DFT results

Task: estimate the r2SCAN result for diffusion of interstitial He in zincblende aluminum arsenide (space group F-43m) (path: the lowest for long-range travel, charge 0) (remark: not checked against measurements).
Answer: lowest principal value of the elastic dipole difference, saddle point minus orientation-averaged ground state (positive = expansive) -2.1 eV, middle eigenvalue of ΔP = P_saddle − ⟨P_ground state⟩, with ⟨ ⟩ the average over orientations (positive for lattice expansion) 3.0 eV and max. principal value of the migration dipole tensor, transition state minus orientational average of the ground state (> 0 for expansion) 3.0 eV

Task: estimate the HSE06 result for Cr migration by the interstitial mechanism in α-quartz GeO2 (space group P3121) (path: the lowest for long-range travel along one line, charge +3) (remark: a rival form or path lies close; the supercell may bias an open shell's anisotropy; not checked against measurements).
Answer: lowest principal value of the elastic dipole difference, saddle point minus orientation-averaged ground state (positive = expansive) 1.4 eV, middle eigenvalue of ΔP = P_saddle − ⟨P_ground state⟩, with ⟨ ⟩ the average over orientations (positive for lattice expansion) 2.2 eV and max. principal value of the migration dipole tensor, transition state minus orientational average of the ground state (> 0 for expansion) 3.1 eV

Q: What does r2SCAN give for diffusion of interstitial Co in cubic boron arsenide (space group F-43m) (path: the lowest for long-range travel, charge +1) (remark: not checked against measurements)?
A: The lowest principal value of the elastic dipole difference, saddle point minus orientation-averaged ground state (positive = expansive) is -1.7 eV, the middle eigenvalue of ΔP = P_saddle − ⟨P_ground state⟩, with ⟨ ⟩ the average over orientations (positive for lattice expansion) is 3.9 eV and the max. principal value of the migration dipole tensor, transition state minus orientational average of the ground state (> 0 for expansion) is 8.0 eV.

Q: What does HSE06 give for diffusion of interstitial Pd in disilicon dinitride oxide (space group Cmc2₁) (path: the lowest for long-range travel along one line, charge 0) (remark: not checked against measurements)?
A: The lowest principal value of the elastic dipole difference, saddle point minus orientation-averaged ground state (positive = expansive) is 0.5 eV, the middle eigenvalue of ΔP = P_saddle − ⟨P_ground state⟩, with ⟨ ⟩ the average over orientations (positive for lattice expansion) is 3.6 eV and the max. principal value of the migration dipole tensor, transition state minus orientational average of the ground state (> 0 for expansion) is 6.5 eV.

Task: estimate the RPBE result for Ta migration by the vacancy mechanism in Nb (space group Im-3m) (path: the lowest for long-range travel, on Nb's site, paired with a vacancy of Nb) (remark: an unconfirmed saddle; the same calculation in PBEsol missed its lab check).
Answer: lowest principal value of the elastic dipole difference, saddle point minus orientation-averaged ground state (positive = expansive) -6.4 eV, middle eigenvalue of ΔP = P_saddle − ⟨P_ground state⟩, with ⟨ ⟩ the average over orientations (positive for lattice expansion) 2.9 eV and max. principal value of the migration dipole tensor, transition state minus orientational average of the ground state (> 0 for expansion) 2.9 eV

Task: estimate the HSE06 result for diffusion of interstitial Mn in boron nitride (space group F-43m) (path: the lowest for long-range travel, charge +2) (remark: a change of spin could lower the barrier; a rival form or path lies close; not checked against measurements).
Answer: lowest principal value of the elastic dipole difference, saddle point minus orientation-averaged ground state (positive = expansive) -17.4 eV, middle eigenvalue of ΔP = P_saddle − ⟨P_ground state⟩, with ⟨ ⟩ the average over orientations (positive for lattice expansion) 8.8 eV and max. principal value of the migration dipole tensor, transition state minus orientational average of the ground state (> 0 for expansion) 18.7 eV

Q: What does PBEsol give for As migration by the interstitial mechanism in rhombohedral LaAlO3 (space group R-3c) (path: the lowest for long-range travel, charge -1) (remark: rough, as the host's stress is far from linear; depends on the cell's size; a rival form or path lies close; not checked against measurements)?
A: The lowest principal value of the elastic dipole difference, saddle point minus orientation-averaged ground state (positive = expansive) is -1.3 eV, the middle eigenvalue of ΔP = P_saddle − ⟨P_ground state⟩, with ⟨ ⟩ the average over orientations (positive for lattice expansion) is 13.0 eV and the max. principal value of the migration dipole tensor, transition state minus orientational average of the ground state (> 0 for expansion) is 14.9 eV.

Q: What does PBEsol give for He migration by the interstitial mechanism in zinc-blende GaP (space group F-43m) (path: the lowest for long-range travel, charge 0) (remark: not checked against measurements)?
A: The lowest principal value of the elastic dipole difference, saddle point minus orientation-averaged ground state (positive = expansive) is -2.3 eV, the middle eigenvalue of ΔP = P_saddle − ⟨P_ground state⟩, with ⟨ ⟩ the average over orientations (positive for lattice expansion) is 3.1 eV and the max. principal value of the migration dipole tensor, transition state minus orientational average of the ground state (> 0 for expansion) is 3.1 eV.

Task: estimate the HSE06 result for diffusion of interstitial Mn in zincblende SiGe (an ordered alloy, path: the lowest for long-range travel, charge 0) (remark: an unconfirmed saddle; not checked against measurements).
Answer: lowest principal value of the elastic dipole difference, saddle point minus orientation-averaged ground state (positive = expansive) 1.6 eV, middle eigenvalue of ΔP = P_saddle − ⟨P_ground state⟩, with ⟨ ⟩ the average over orientations (positive for lattice expansion) 2.3 eV and max. principal value of the migration dipole tensor, transition state minus orientational average of the ground state (> 0 for expansion) 4.7 eV